DFT results

crystal & symmetry & case & functional & remark & γ$_{surf}$ [J/m2] \\
\hline
(1 0 0) BaPd$_{2}$Sb$_{2}$ surface & P4/nmm, no. 129 & thickness t = 9.4 Å & optB86b-vdW & doubtful: it includes the strain energy of another functional's geometry & 0.84 \\
(1 1 0) SeSn surface & I4/mmm, no. 139 & thickness t = 9.1 Å & r2SCAN & - & 0.21 \\
(11$\bar{2}$0) Hg$_{2}$U surface & P6/mmm, no. 191 & thickness t = 7.6 Å & HSE06 & doubtful: it includes the strain energy of another functional's geometry & 0.88 \\
(1 0 0) Al$_{2}$Nb$_{3}$ surface & P4/mbm, no. 127 & thickness t = 13.9 Å & HSE06 & doubtful: it includes the strain energy of another functional's geometry & 2.76 \\